Computed values

When 6H-SiC in P63mc (started as P63mc (form 1)) is calculated with TPSS (remark: doubtful: it includes the strain energy of another functional's geometry), the E − E(R3m) is -0.28 meV per atom.

We ran PET-OMAD-S (machine-learned potential) on HgS in P4<sub>2</sub>/mnm, tetragonal and found that its E − E(R3m) is 26.95 meV per atom.

We ran r2SCAN+rVV10 on BSe in Fmm2, orthorhombic and found that its E − E(R3m) is 2.20 meV per atom.

We ran PBE0 on AgBiTe2 in R-3m (started as P-3m1) and found that its E − E(R3m) is -92.91 meV per atom.